We ran RPBE ΔSCF on r2SCAN+rVV10 geometries on a Sn atom (bonded to 4 F) of gaseous tin tetrafluoride (SnF4) (single molecule in vacuum) (remark: its calibration, in a metal, may not carry over) and found that its Sn 3d5/2 BE (vs. E_vac, one-point calibration to experiment) is 495.76 eV. We ran HSE06 on r2SCAN geometries on an O atom (bonded to 1 In and 2 Ga; 3.63 Å from the defect) at an O vacancy (charge +2; the missing O was bonded to 1 In, 1 Ga and 1 Zn; nearest metals Zn at 2.1 Å, Ga at 2.7 Å, In at 2.9 Å, Zn at 3.4 Å and Ga at 3.5 Å) in a-InGaZnO (In:Ga:Zn = 1:2:1) (remark: such values missed their lab check; a learned potential made the glass; includes a lasting rearrangement of the glass) and found that its ¹⁷O quadrupole coupling constant (C_Q) is 5.95 MHz. We ran transition-state theory on rev-vdW-DF2//r2SCAN+rVV10 on HfCl4 adsorbed on a full inhibitor layer of butylphosphonic acid (bound by BuPO3H2 + OH* → PC4H10O3* + H2O; 5.6 per nm²), less one molecule per cell, on model native oxide of Cu: Cu2O(100), bridging OH coverage 5.6 per nm² (cell footprint 1.43 nm², gas pressure set to 10 Pa) (remark: not checked against measurements; the adsorbed precursor has a lower state, perhaps behind a barrier; the reference layer relaxed to a lower form; with estimated vibrations) and found that its common logarithm of the fraction of sites occupied by the intact molecule at equilibrium at 250 °C, disregarding reactions is -9.3. When a vacant Si site on the Si-terminated (10-10) facet of TaSi2 in the C40 structure (surface reconstructed within the as-cleaved cell, lowest-energy structure found) is calculated with r²SCAN (remark: this method missed its lab check on pure metals' adatoms; a lower form of the defect may exist; this form of the face wouldn't be stable in equilibrium), the migration barrier parallel to [010] is 1.13 eV, the diffusion activation energy parallel to [010], including the defect formation energy, for the stoichiometric crystal at 300 °C is 1.40 eV, the migration barrier across [010] is 2.25 eV and the sum of formation and migration energies for diffusion across [010], stoichiometric composition at 300 °C is 2.52 eV. We ran rev-vdW-DF2//r2SCAN+rVV10 on the reaction Ba* + 2 F* + Sn(acac)2(g) → Ba vacancy + BaF(acac)(g) + SnF(acac)(g) at a top Ba atom (originally bonded to 7 F) on BaF2 (111) (surface unit cell of 1.48 nm²) (remark: r2SCAN+rVV10 missed its lab check on which materials etch) and found that its overall ΔE per removed atom is 5.03 eV. We ran LAK ΔSCF on r2SCAN geometries on an In atom (neighbours O at 2.10, 2.11, 2.20 and 2.21 Å; H at 1.82 Å; nearest metal In at 3.24 Å; 1.82 Å from the defect) at an O vacancy holding one H (charge +1; as H on metal; the missing O was bonded to 1 In and 3 Zn; nearest metals Zn at 2.0 Å, Zn at 2.1 Å, Zn at 2.4 Å, In at 2.5 Å and In at 3.0 Å) in a-InGaZnO (In:Ga:Zn = 3:1:1) (remark: not checked against measurements; a learned potential made the glass; without the cell's charged background, about 0.2 eV higher per unit of positive charge) and found that its XPS chemical shift ΔE_b of the In 3d level relative to its mean in the defect-free film is 0.22 eV. We ran rev-vdW-DF2 on the reaction Ru(tmm)* + O* → Ru(CH2C(CH)CH2)* + OH* on Ru(10-11) (tmm: trimethylenemethane) (remark: this method puts whole depositions too far uphill) and found that its reaction energy for separately adsorbed reactants and products is 0.32 eV. When the gas-phase dissociative ionization e⁻ + HfCl(OMe) → Hf(OMe)⁺ + Cl + 2 e⁻ is calculated with r2SCAN-D4//ωB97X-D3(BJ) (remark: not checked against measurements; the spin-orbit correction may lower a closed shell slightly too much), the 0 K thermochemical threshold energy is 11.37 eV. When gaseous SiMe2(OiPr) (name: isopropoxodimethylsilicon) is calculated with ωB97M-V//ωB97X-D3(BJ) (remark: not checked against measurements), the vertical ionization potential is 6.93 eV, the adiabatic ionisation energy is 5.68 eV, the vertical electron affinity is 0.36 eV, the AEA is 1.07 eV and the vertical detachment energy (VDE) of the anion is 1.68 eV. When antipolar HfO2 (orthorhombic, Pbca, No. 61) with site occupancies of 3.12% Nb (cation) and 1.56% N (anion) (fully relaxed Hf31NbO63N supercell, one special quasi-random structure) is calculated with r2SCAN+rVV10 (remark: not checked against measurements), the shortest lattice parameter of the pseudocubic cell is 4.987 Å, the middle pseudocubic lattice parameter is 5.045 Å and the longest pseudocubic lattice constant is 5.219 Å. We ran HSE06 on r2SCAN geometries on a Zn atom (bonded to 4 O at 1.93 to 2.09 Å) (the higher in coupling of 2 such) in a-InGaZnO (In:Ga:Zn = 1:1:2) (undefected host, quenched structure no. 6) (remark: such values missed their lab check; a learned potential made the glass) and found that its ⁶⁷Zn quadrupolar coupling constant C_Q is 31.9 MHz. When h-Al2Ti (r²SCAN meta-GGA geometry, axes labelled b, c, a from longest to shortest) is calculated with r2SCAN + Boltzmann transport with a constant mean free path (remark: this method missed its lab check; the bands' parts of the mean Hall coefficient nearly cancel, so unequal scattering could change even its sign), the single-band carrier concentration at 295 K from the absolute value of the mean R_H is 27.4 ×10²² cm⁻³ and the Hall mobility at 295 K normalized to a 1 nm mean free path is 0.121 cm2/V·s.